Compound, Space group, Theory, Reflectance (450 nm) [%], Reflectance (550 nm) [%], Reflectance (633 nm) [%], Reflectance (650 nm) [%]
BaNi4Bi12, Im-3, r2SCAN+rVV10, 62, 60, 65, 66
cubic CoTa3, Pm-3n, DFT (r2SCAN), 68, 68, 67, 67
tetragonal Sr2RhO4 (distrontium rhodate), I4/mmm, DFT (r2SCAN), 18, 21, 18, 18
monoclinic ZnIr3Mg6, C2/m, DFT (r2SCAN), 47, 49, 51, 51
Y6Zn5Si, Cmmm, DFT (r2SCAN), 52, 53, 54, 54
Zr2Fe3Ni, P63/mmc, DFT (r2SCAN), 60, 60, 62, 62
tetragonal Mo2W, I4/mmm, DFT (r2SCAN), 59, 57, 58, 58
SrIn4, I4/mmm, DFT (r2SCAN), 69, 60, 59, 59
orthorhombic InPd3, Pmmn, DFT (r2SCAN), 54, 59, 62, 63
Dy5Au2Sb, I4/mcm, DFT (r2SCAN), 40, 46, 52, 54
orthorhombic AlMg14Si, Amm2, DFT (r2SCAN), 87, 87, 87, 87
hexagonal Au3Zr3Mg2, P6_3/mcm, DFT (r2SCAN), 51, 63, 65, 65
tetragonal ZnZrGe, P4/nmm, DFT (r2SCAN), 54, 49, 47, 47
tetragonal AuMoZrHf, P4mm, DFT (r2SCAN), 50, 50, 50, 50
hexagonal ZnPd5Sc3, P6_3/mcm, DFT (r2SCAN), 42, 43, 45, 48
Ti3AuC, Pm-3m, DFT (r2SCAN), 43, 53, 56, 55